nickel monoaluminide (Pm-3m), [011]-oriented step edge on the aluminum-terminated (100) face, unreconstructed, one layer high, from the vicinal (5 -1 1) surface with terraces 10.1 Å wide, third lowest-energy edge termination in PBEsol at midway chemical potentials, whose least coordinated atom is Al with 4 neighbours, with 1 more Al atom per period than the crystal and its terraces would have, mean over the Al atoms with 9 neighbours within 2.98 Å by DFT-PBEsol -> displacement Δz from the ideal bulk site along the outward normal of the vicinal surface -0.02 Å, average bond length change relative to bulk -0.1 %